Simulation summary

## Bi2OF4 (C2/c, monoclinic)
r2SCAN+rVV10 results
maximum phonon wavenumber: 543 cm⁻¹
highest LO phonon frequency at Γ: 536 cm⁻¹
⟨ωph⟩: 229 cm⁻¹
Debye temperature from the mean phonon frequency: 440 K
widest gap in the phonon density of states: 0 cm⁻¹
E_ZPE: 42.7 meV atom⁻¹

## K2Zn3Se4O12 (C2/c, monoclinic)
r²SCAN results
maximum phonon wavenumber: 828 cm⁻¹
highest LO phonon frequency at Γ: 826 cm⁻¹
⟨ωph⟩: 325 cm⁻¹
Debye temperature from the mean phonon frequency: 624 K
widest gap in the phonon density of states: 159 cm⁻¹
E_ZPE: 60.5 meV atom⁻¹